Formula; Symmetry; Functional; Result; observed
SrPbPI; Pmm2; PBE+D3(BJ); lowest q = 0 optical phonon frequency ν_opt (minus sign if imaginary) -30.80 cm^-1; -
wurtzite magnesium oxide; P63mc, #186; DFT-PBE; "lowest q = 0 optical phonon frequency ν_opt (minus sign if imaginary) 185.9 cm^-1; mean clamped-ion dielectric constant 3.026; long-wavelength refractive index n_∞ averaged over polarisation directions 1.739; birefringence n_∥ − n_⊥ relative to the optic axis 0.029"; MgO (Fm-3m): electronic permittivity 2.944 (single crystal, 300 K), refractive index 1.736 (visible spectrum)